compound & symmetry & system & method & remark & result & experiment \\
\hline
rhombohedral HgCd2O3 & #166 & - & ensemble Monte Carlo (on r2SCAN's valleys corrected by HSE06) & with imaginary phonons left out, with the atoms held under strain & mean electron velocity over the first 50 nm of travel (E = 100 kV/cm, T = 600 K) 1.10 10⁷ cm/s; 600 K electron drift velocity under an applied field of 100 kV/cm 1.26 10⁷ cm/s & - \\
monoclinic LiLa3Ti2O9 & #14 & - & r2SCANh, of the electrons alone, at long wavelengths & - & refractive index 2.174; double refraction 0.026 & - \\
tetragonal Pd5AgTe & #123 & - & r²SCAN & - & density 10.60 g/cm³; formation energy with respect to competing phases 3 meV per atom; cohesive energy (E_coh) 3.85 eV atom⁻¹; density of states at the Fermi energy 0.38 per eV per atom & - \\
tetragonal Fe4CoB2P & #140 & - & r2SCAN+DMFT at 600 K with a fixed double counting, paramagnetic, with an assumed rate for phonons & - & DMFT-calculated specific electrical resistance at 600 K 113 μΩ·cm & - \\
orthorhombic LuMgCrS4 & #74 & - & r²SCAN & - & magnetic moment 0.00 Bohr magnetons per atom & - \\
tetragonal Cd4TeSeS2 & #121 & - & phonons at Γ and the response to a field (r2SCAN+rVV10) & - & static dielectric constant εs (AMSET input) 9.8; effective polar optical phonon energy ħω_po 29 meV & - \\
tetragonal BaO3 & #113 & - & HSE & - & calculated Eg 4.26 eV & - \\
Pr6N5 & C2/m & - & r²SCAN & - & enthalpy of formation -1.39 eV atom⁻¹ & - \\
orthorhombic HoPtAl & #62 & - & phonons alone in r2SCAN, at 300 K & - & r2SCAN electron mean free path at room temperature 7.5 nm & - \\
TaGe & Pnma & - & GGA-PBEsol & - & ω_log 9.4 meV; London penetration depth λL in the clean limit 73 nm; clean-limit coherence length 22 nm; superconducting gap anisotropy on the Fermi surface 36 %; λ⟨ω²⟩ 206 meV² & - \\
monoclinic LiMnP2O7 & #4 & - & r2SCAN+U & - & bulk modulus B0 62 GPa & - \\
TiGeO4 & Cmmm & - & r2SCANh & - & high-frequency relative permittivity 5.01; frequency of the lowest-lying optic mode at the zone centre 128 1/cm; highest zone-centre phonon wavenumber with the longitudinal-optical (LO) correction 846 1/cm & - \\
orthorhombic Ti3ZnO & #63 & - & Meep, on r2SCAN & - & WGP ER (λ = 365 nm) 26.1 dB; WGP transmittance at 365 nm 66 % & - \\
(10-1) monoclinic HfTi4N surface & #15 & - & GGA-PBEsol & - & surface energy γ 2.43 J/m2 & - \\
monoclinic Zn2Si2SbP3 & #5 & - & HSE & - & calculated Eg 1.55 eV & - \\
tetragonal PbAl2S4 & #97 & - & r²SCAN & - & cell volume per atom 23.3 A^3/atom & - \\
monoclinic Ca2V2O7 & #12 & - & r²SCAN & - & cell volume per atom 14.7 A^3/atom & - \\
HgF & I4/mmm & - & HSE & - & calculated Eg 2.16 eV & - \\
tetragonal Cu2MgO4 & #141 & - & AMSET (on r2SCAN+U's bands) & - & electron drift mobility in the photodiode 20.0 cm2/V·s; hole mobility in the photodiode 4.6 cm2/V·s & - \\
(10-11) hexagonal NaSrAs surface & #189 & - & r²SCAN & - & surface energy γ 0.66 J/m2 & - \\
CsPt4O8 & C2/m & - & HSE & - & calculated Eg 2.04 eV & - \\
ZnH3CPO4 & R-3 & - & r²SCAN & - & shear modulus 25 GPa; elastic modulus (E) 60 GPa & - \\
In3GaP4 & I-42m & - & r²SCAN & - & bulk modulus B0 73 GPa & - \\
(111) cubic Ca5Ir6O18 surface & #204 & - & r²SCAN & perhaps lowered by a distortion & surface energy γ 0.86 J/m2 & - \\
tetragonal ZrSiO4 & #141 & - & HSE06 with independent particles & - & constringence from HSE06 hybrid-functional bands 53.1; ε∞ (HSE06-IPA) 3.47; absorption coefficient α at λ = 248 nm from the HSE06 band structure 0 per μm & electronic permittivity 3.84 (zircon, at optical frequencies, approximate) \\
CaTi2N3 & P-3m1 & - & GGA-PBEsol & - & cell volume per atom 10.5 A^3/atom & - \\
tetragonal BaNdGaO4 & #107 & - & r²SCAN & - & shear modulus 71 GPa; elastic modulus (E) 183 GPa & - \\
(100) monoclinic SrCoRuO5 surface & #15 & - & r²SCAN & - & surface energy γ 0.84 J/m2 & - \\
orthorhombic Mg2CdTe3 & #44 & temperature: 600, bands: hse06, carriers: electrons, doping: 19 & phonons at Γ and the response to a field (r2SCAN+rVV10) & - & static dielectric constant εs (AMSET input) 8.1; effective polar optical phonon energy ħω_po 27 meV & - \\
SrRuO3 & Pnma & - & r²SCAN & - & absolute reflectance anisotropy between polarizations at 633 nm 1 points; avg. imaginary dielectric constant from band-to-band transitions (800–2500 nm) 2.7; mean absorption cross section per unit volume of a small sphere in water at wavelengths from 700 to 1350 nm 17.5 μm² per μm³; mean absorption cross section per unit volume of a small sphere in water at wavelengths from 400 to 700 nm 11.5 μm² per μm³ & - \\
Zn2AsI & I-42d & (101) surface & r²SCAN & - & surface energy γ 0.30 J/m2 & - \\
orthorhombic SrCaTl & #62 & gap: HSE06, wavelength: 365, period: 100, width: 30, height: 150 & PBEsol, with independent particles & - & thin-film refractive index (n) at λ = 365 nm 1.36; Im(ñ) of the film at 365 nm 2.05 & - \\